We ran GGA-PBEsol on Ge grain-boundary diffusion in the (10-12)[1-210] symmetric tilt GB of HCP Ru (remark: the same calculation in r2SCAN missed its lab check; may depend on the cell's width) and found that its E_m of the Ge interstitial/interstitialcy along [10-1-1] is 2.46 eV. We ran r2SCAN meta-GGA on Ge diffusion along the Ir(111)/O-terminated α-quartz SiO2(0001) coincidence interface (matched at 13:4 surface cells, rotated by 13.9°, SiO2 strained by -0.4% and -0.4%) (remark: this method missed its lab check; an idealized interface; metastable, as the host can rebuild around the defect) and found that its E_m of the Ge interstitial/interstitialcy along [-101] is 1.67 eV and its E_m of the Ge interstitial/interstitialcy along [1-21] is 1.67 eV.